Simulation summary

According to HSE, the carbon–copper complex (C_{O}–Cu_{i}) in alpha-quartz SiO2 (overall spin moment 0 μB when the defect charge is +3, 1 μB when it is +2, metastable arrangement when it is +2) (remark: the same atoms are lower as another defect; a lower electronic state was found; the pair isn't bound at some charges; an unsure charge correction; one vibration describes it poorly; such values missed their lab check) has a Huang Rhys factor (charge +3, from the geometry of charge +2) of 80, an effective phonon energy (charge +3, along the +3/+2 configuration coordinate) of 16 meV, a Huang Rhys factor (charge +2, from the geometry of charge +3) of 69, an effective phonon energy (charge +2, along the +3/+2 configuration coordinate) of 19 meV and an emission width at 0 K (electron capture at charge +3) of 0.56 eV.